First-principles data

Formula	Symmetry	System	Theory	Result
Ni	-	(1 1 0) facet, 9.8 Å film	GGA-PBE	total DOS at the Fermi energy 1.642 states/eV per atom; spin polarization P close to the Fermi level -81.86 %; largest single-site spin moment (m_max) 0.749 μB
orthorhombic Ge2NiPt	Pmn21, #31	-	optB88-vdW	total DOS at the Fermi energy 0.323 states/eV per atom